Computed values

| formula | case | functional | remark | result |
|---|---|---|---|---|
| Al(N(CH3)2)2(EtCp) adsorbed on Al-terminated Ni2Al3(10-11) | - | rev-vdW-DF2 | this method missed its lab check on binding energies; an adsorbate's ring lies on the surface, and has nearly left its metal | adsorption Gibbs free energy ΔG$_{ads}$(T, p) at T = 200 °C and p = 10 Pa, harmonic approximation -1.65 eV; adsorption Gibbs free energy ΔG$_{ads}$(T, p) at T = 300 °C and p = 10 Pa, harmonic approximation -1.28 eV; adsorption Gibbs free energy ΔG$_{ads}$(T, p) at T = 400 °C and p = 10 Pa, harmonic approximation -0.92 eV |
| NiI$_{2}$ surface species on NiSi(010) with Ni and Si in the outermost layer (axis lengths b < a < c) | - | RPBE//rev-vdW-DF2 | the same calculation in rev-vdW-DF2 missed its lab check on binding energies | adsorption Gibbs free energy ΔG$_{ads}$(T, p) at T = 200 °C and p = 10 Pa, harmonic approximation -1.61 eV; adsorption Gibbs free energy ΔG$_{ads}$(T, p) at T = 300 °C and p = 10 Pa, harmonic approximation -1.34 eV; adsorption Gibbs free energy ΔG$_{ads}$(T, p) at T = 400 °C and p = 10 Pa, harmonic approximation -1.06 eV |
| cyclo-CH$_{2}$CH$_{2}$CH$_{2}$CH$_{2}$CH$_{2}$CH$_{2}$CHCH adsorbed on Ir(100) | - | RPBE//rev-vdW-DF2 | the same calculation in rev-vdW-DF2 missed its lab check on binding energies | adsorption Gibbs free energy ΔG$_{ads}$(T, p) at T = 200 °C and p = 10 Pa, harmonic approximation 0.76 eV; adsorption Gibbs free energy ΔG$_{ads}$(T, p) at T = 300 °C and p = 10 Pa, harmonic approximation 1.04 eV; adsorption Gibbs free energy ΔG$_{ads}$(T, p) at T = 400 °C and p = 10 Pa, harmonic approximation 1.33 eV |
| CH$_{3}$OH adsorbed on Si-terminated ZrSi$_{2}$(021) (axes c < a < b) | - | rev-vdW-DF2 | this method missed its lab check on binding energies | adsorption Gibbs free energy ΔG$_{ads}$(T, p) at T = 200 °C and p = 10 Pa, harmonic approximation 0.44 eV; adsorption Gibbs free energy ΔG$_{ads}$(T, p) at T = 300 °C and p = 10 Pa, harmonic approximation 0.68 eV; adsorption Gibbs free energy ΔG$_{ads}$(T, p) at T = 400 °C and p = 10 Pa, harmonic approximation 0.91 eV |
| Cu(hfac)(vtms) adsorbed on Al/Cu-terminated θ-CuAl2(101) | hfac: hexafluoroacetylacetonate, vtms: vinyltrimethylsilane, SiC5H12 | rev-vdW-DF2 | this method missed its lab check on binding energies; some starts fell apart, so it may be short-lived | adsorption Gibbs free energy ΔG$_{ads}$(T, p) at T = 200 °C and p = 10 Pa, harmonic approximation -0.73 eV; adsorption Gibbs free energy ΔG$_{ads}$(T, p) at T = 300 °C and p = 10 Pa, harmonic approximation -0.43 eV; adsorption Gibbs free energy ΔG$_{ads}$(T, p) at T = 400 °C and p = 10 Pa, harmonic approximation -0.14 eV |
| HMe-amd adsorbed on Al-terminated NiAl(100) | HMe-amd: N,N'-dimethylacetamidine | r²SCAN+rVV10//rev-vdW-DF2 | the same calculation in rev-vdW-DF2 missed its lab check on binding energies | adsorption Gibbs free energy ΔG$_{ads}$(T, p) at T = 200 °C and p = 10 Pa, harmonic approximation -1.87 eV; adsorption Gibbs free energy ΔG$_{ads}$(T, p) at T = 300 °C and p = 10 Pa, harmonic approximation -1.54 eV; adsorption Gibbs free energy ΔG$_{ads}$(T, p) at T = 400 °C and p = 10 Pa, harmonic approximation -1.22 eV |
| CH$_{3}$CH(CH$_{3}$)NCHCH$_{3}$ on the Co/Si-terminated (110) surface of CoSi$_{2}$ | - | optB88-vdW//rev-vdW-DF2 | the same calculation in rev-vdW-DF2 missed its lab check on binding energies | adsorption Gibbs free energy ΔG$_{ads}$(T, p) at T = 200 °C and p = 10 Pa, harmonic approximation -0.38 eV; adsorption Gibbs free energy ΔG$_{ads}$(T, p) at T = 300 °C and p = 10 Pa, harmonic approximation -0.09 eV; adsorption Gibbs free energy ΔG$_{ads}$(T, p) at T = 400 °C and p = 10 Pa, harmonic approximation 0.20 eV |
| MoOBr adsorbed on Si-terminated Mo5Si3(110) | - | optB88-vdW//rev-vdW-DF2 | the same calculation in rev-vdW-DF2 missed its lab check on binding energies | adsorption Gibbs free energy ΔG$_{ads}$(T, p) at T = 200 °C and p = 10 Pa, harmonic approximation -3.49 eV; adsorption Gibbs free energy ΔG$_{ads}$(T, p) at T = 300 °C and p = 10 Pa, harmonic approximation -3.19 eV; adsorption Gibbs free energy ΔG$_{ads}$(T, p) at T = 400 °C and p = 10 Pa, harmonic approximation -2.89 eV |
| AlCp adsorbed on Al/Cu-terminated η2-CuAl(001) (axes b < c < a) | - | RPBE//rev-vdW-DF2 | the same calculation in rev-vdW-DF2 missed its lab check on binding energies | adsorption Gibbs free energy ΔG$_{ads}$(T, p) at T = 200 °C and p = 10 Pa, harmonic approximation 0.35 eV; adsorption Gibbs free energy ΔG$_{ads}$(T, p) at T = 300 °C and p = 10 Pa, harmonic approximation 0.58 eV; adsorption Gibbs free energy ΔG$_{ads}$(T, p) at T = 400 °C and p = 10 Pa, harmonic approximation 0.81 eV |
| AlBr on the Al-terminated (110) surface of D0₂₃ ZrAl$_{3}$ | - | RPBE//rev-vdW-DF2 | the same calculation in rev-vdW-DF2 missed its lab check on binding energies; some starts fell apart, so it may be short-lived | adsorption Gibbs free energy ΔG$_{ads}$(T, p) at T = 200 °C and p = 10 Pa, harmonic approximation -0.45 eV; adsorption Gibbs free energy ΔG$_{ads}$(T, p) at T = 300 °C and p = 10 Pa, harmonic approximation -0.21 eV; adsorption Gibbs free energy ΔG$_{ads}$(T, p) at T = 400 °C and p = 10 Pa, harmonic approximation 0.02 eV |
| Al(C$_{2}$H$_{5}$)$_{2}$I adsorbed on Al-terminated γ-TiAl(110) | - | rev-vdW-DF2 | this method missed its lab check on binding energies; some starts fell apart, so it may be short-lived | adsorption Gibbs free energy ΔG$_{ads}$(T, p) at T = 200 °C and p = 10 Pa, harmonic approximation -0.08 eV; adsorption Gibbs free energy ΔG$_{ads}$(T, p) at T = 300 °C and p = 10 Pa, harmonic approximation 0.21 eV |
| CH$_{2}$CO on Rh(100) | - | r²SCAN+rVV10//rev-vdW-DF2 | the same calculation in rev-vdW-DF2 missed its lab check on binding energies | adsorption Gibbs free energy ΔG$_{ads}$(T, p) at T = 200 °C and p = 10 Pa, harmonic approximation -1.24 eV; adsorption Gibbs free energy ΔG$_{ads}$(T, p) at T = 300 °C and p = 10 Pa, harmonic approximation -0.96 eV; adsorption Gibbs free energy ΔG$_{ads}$(T, p) at T = 400 °C and p = 10 Pa, harmonic approximation -0.68 eV |
| Al(C2H5)2Cl adsorbed on Al-terminated Al3Ti(110) | - | rev-vdW-DF2 | this method missed its lab check on binding energies; some starts fell apart, so it may be short-lived | adsorption Gibbs free energy ΔG$_{ads}$(T, p) at T = 200 °C and p = 10 Pa, harmonic approximation 0.05 eV |
| CH3CH2CH3 adsorbed on Pt(111) | - | rev-vdW-DF2 | this method missed its lab check on binding energies | adsorption Gibbs free energy ΔG$_{ads}$(T, p) at T = 200 °C and p = 10 Pa, harmonic approximation 0.64 eV; adsorption Gibbs free energy ΔG$_{ads}$(T, p) at T = 300 °C and p = 10 Pa, harmonic approximation 0.86 eV; adsorption Gibbs free energy ΔG$_{ads}$(T, p) at T = 400 °C and p = 10 Pa, harmonic approximation 1.07 eV |
| Sc(Me-amd)3 adsorbed on Al/Sc-terminated Al3Sc(111) | Me-amd: N,N'-dimethylacetamidinate | optB88-vdW//rev-vdW-DF2 | the same calculation in rev-vdW-DF2 missed its lab check on binding energies | adsorption Gibbs free energy ΔG$_{ads}$(T, p) at T = 300 °C and p = 10 Pa, harmonic approximation -0.56 eV; adsorption Gibbs free energy ΔG$_{ads}$(T, p) at T = 400 °C and p = 10 Pa, harmonic approximation -0.19 eV |
| Al(EtCp)(CH3)2 adsorbed on Al/Ru-terminated RuAl(110) | - | rev-vdW-DF2 | this method missed its lab check on binding energies; an adsorbate's ring lies on the surface, and has nearly left its metal | adsorption Gibbs free energy ΔG$_{ads}$(T, p) at T = 200 °C and p = 10 Pa, harmonic approximation -1.54 eV; adsorption Gibbs free energy ΔG$_{ads}$(T, p) at T = 300 °C and p = 10 Pa, harmonic approximation -1.19 eV; adsorption Gibbs free energy ΔG$_{ads}$(T, p) at T = 400 °C and p = 10 Pa, harmonic approximation -0.84 eV |
| Al(Me-amd)(CH$_{3}$)$_{2}$ adsorbed on Al/Ir-terminated IrAl(110) | Me-amd: N,N'-dimethylacetamidinate | r²SCAN+rVV10//rev-vdW-DF2 | the same calculation in rev-vdW-DF2 missed its lab check on binding energies | adsorption Gibbs free energy ΔG$_{ads}$(T, p) at T = 300 °C and p = 10 Pa, harmonic approximation -0.19 eV; adsorption Gibbs free energy ΔG$_{ads}$(T, p) at T = 400 °C and p = 10 Pa, harmonic approximation 0.15 eV |
| adsorbed MoO$_{2}$I$_{2}$ on the Mo–Si-terminated t-MoSi$_{2}$(110) surface (t = tetragonal) | - | r²SCAN+rVV10//rev-vdW-DF2 | the same calculation in rev-vdW-DF2 missed its lab check on binding energies | adsorption Gibbs free energy ΔG$_{ads}$(T, p) at T = 200 °C and p = 10 Pa, harmonic approximation -3.18 eV; adsorption Gibbs free energy ΔG$_{ads}$(T, p) at T = 300 °C and p = 10 Pa, harmonic approximation -2.89 eV; adsorption Gibbs free energy ΔG$_{ads}$(T, p) at T = 400 °C and p = 10 Pa, harmonic approximation -2.61 eV |
| cyclo[CH2CH2CH2CH2CH2CH2] adsorbed on Si-terminated C49-TiSi2(021) (axes a < c < b) | - | optB88-vdW//rev-vdW-DF2 | the same calculation in rev-vdW-DF2 missed its lab check on binding energies | adsorption Gibbs free energy ΔG$_{ads}$(T, p) at T = 200 °C and p = 10 Pa, harmonic approximation 0.59 eV; adsorption Gibbs free energy ΔG$_{ads}$(T, p) at T = 300 °C and p = 10 Pa, harmonic approximation 0.81 eV; adsorption Gibbs free energy ΔG$_{ads}$(T, p) at T = 400 °C and p = 10 Pa, harmonic approximation 1.02 eV |
| AlH2(iPr-amd) adsorbed on Cu(111) | iPr-amd: N,N'-diisopropylacetamidinate | r²SCAN+rVV10//rev-vdW-DF2 | the same calculation in rev-vdW-DF2 missed its lab check on binding energies; some starts fell apart, so it may be short-lived | adsorption Gibbs free energy ΔG$_{ads}$(T, p) at T = 400 °C and p = 10 Pa, harmonic approximation -0.37 eV |
| Zn(C$_{2}$H$_{5}$)$_{2}$ on W(110) | - | r²SCAN+rVV10//rev-vdW-DF2 | the same calculation in rev-vdW-DF2 missed its lab check on binding energies; some starts fell apart, so it may be short-lived | adsorption Gibbs free energy ΔG$_{ads}$(T, p) at T = 200 °C and p = 10 Pa, harmonic approximation -0.96 eV; adsorption Gibbs free energy ΔG$_{ads}$(T, p) at T = 300 °C and p = 10 Pa, harmonic approximation -0.69 eV; adsorption Gibbs free energy ΔG$_{ads}$(T, p) at T = 400 °C and p = 10 Pa, harmonic approximation -0.43 eV |
| MeCpH adsorbed on Si-terminated HfSi(210) (axes b < c < a) | MeCpH: 1-methylcyclopentadiene | rev-vdW-DF2 | this method missed its lab check on binding energies | adsorption Gibbs free energy ΔG$_{ads}$(T, p) at T = 200 °C and p = 10 Pa, harmonic approximation 0.14 eV; adsorption Gibbs free energy ΔG$_{ads}$(T, p) at T = 300 °C and p = 10 Pa, harmonic approximation 0.43 eV; adsorption Gibbs free energy ΔG$_{ads}$(T, p) at T = 400 °C and p = 10 Pa, harmonic approximation 0.71 eV |
| CH3OH adsorbed on Si/Ti-terminated Ti5Si3(0001) | - | optB88-vdW//rev-vdW-DF2 | the same calculation in rev-vdW-DF2 missed its lab check on binding energies; the program warned about an electronic state | adsorption Gibbs free energy ΔG$_{ads}$(T, p) at T = 200 °C and p = 10 Pa, harmonic approximation 0.10 eV; adsorption Gibbs free energy ΔG$_{ads}$(T, p) at T = 300 °C and p = 10 Pa, harmonic approximation 0.33 eV; adsorption Gibbs free energy ΔG$_{ads}$(T, p) at T = 400 °C and p = 10 Pa, harmonic approximation 0.56 eV |